crystal & case & theory & remark & result \\
\hline
interstitial O atom beneath the Cu(111) surface & areal oxygen concentration 2.0 nm⁻², lowest-energy configuration with the atom 2.15–4.3 Å below the surface & BEEF-vdW on rescaled rev-vdW-DF2 geometries & the same calculation in rev-vdW-DF2 missed its lab check on pure metals & energy of absorption of oxygen with respect to gaseous H2O minus H2 (negative when exothermic) 2.38 eV; energy referenced to oxygen adsorbed on the surface 1.59 eV \\
subsurface interstitial N under the Mo(111) surface & 1.9 N atoms/nm², most stable site 2.15 to 4.3 Å deep & BEEF-vdW on rescaled rev-vdW-DF2 geometries & the same calculation in rev-vdW-DF2 missed its lab check on pure metals & energy change on absorbing one nitrogen atom from NH3 gas, leaving 3/2 H2 in the gas phase (negative if energy is released) 1.18 eV; energy referenced to nitrogen adsorbed on the surface 1.69 eV \\
interstitial O atom in the subsurface layers of the Al/Ir-terminated IrAl(110) slab & areal oxygen concentration 2.0 nm⁻², lowest-energy configuration with the atom 2.15–4.3 Å below the surface & RPBE on rescaled rev-vdW-DF2 geometries & the same calculation in rev-vdW-DF2 missed its lab check on pure metals; a whole plane shifted sideways, so it may depend on the slab's size & energy of absorption of oxygen with respect to gaseous H2O minus H2 (negative when exothermic) 3.73 eV; energy referenced to oxygen adsorbed on the surface 3.74 eV \\